First-principles data

amorphous InGaZnO4 (cooled at 270 K/ps), O atom (neighbours Ga at 1.92 Å (which has 4 O), Zn at 2.03 Å (4 O), Zn at 2.07 Å (3 O), In at 2.12 Å (5 O); 2.48 Å from the defect) at an O vacancy (charge 0; the missing O was bonded to 2 In and 1 Zn; nearest metals Zn at 1.7 Å, In at 1.9 Å, In at 2.4 Å, Zn at 2.9 Å and Zn at 3.1 Å) by HSE06 on r2SCAN geometries (remark: such values missed their lab check; a learned potential made the glass) → ¹⁷O quadrupole coupling C_Q (eQV_zz/h) -2.85 MHz, EFG tensor asymmetry 0.57